Calculated properties

With transition-state theory with Eckart tunneling on ωB97M-V//ωB97X-D3(BJ), we obtain for the Ta(CH3O)4(HCHO) + H2 abstraction channel of the gas-phase H + Ta(CH3O)5 reaction (remark: not checked against measurements) a log10 of the rate constant in cm³ molecule⁻¹ s⁻¹ (100 °C, high-pressure limit) of -14.1, a log10 of the rate constant in cm³ molecule⁻¹ s⁻¹ (200 °C, high-pressure limit) of -13.5, a log10 of the rate constant in cm³ molecule⁻¹ s⁻¹ (300 °C, high-pressure limit) of -13.0 and a log10 of the rate constant in cm³ molecule⁻¹ s⁻¹ (400 °C, high-pressure limit) of -12.7.
With r2SCAN molecular dynamics, we obtain for the recoil ejection of Hf from the surface of reconstructed clean m-HfO2(001) surface, subsequently with S substituted for O at 2.8 nm⁻² (kick along the outward normal to the Hf atom, which has 4 Hf-O and 2 Hf-S bonds to the surface and lies 1.16 Å below the highest atom, 1.06 nm² cell at 0 K, one trajectory after a recoil of 16.98 eV, the departing fragment being the kicked atoms with any ligands that hung on them, less any that have broken away) a rise of the departing fragment (at 117.97 fs) of 3.51 Å, a rise of the departing fragment (at 154.83 fs) of 4.01 Å, a rise of the departing fragment (at 209.59 fs) of 4.50 Å, a rise of the departing fragment (at 270.78 fs) of 5.01 Å and a rise of the departing fragment (at 321.13 fs) of 5.52 Å.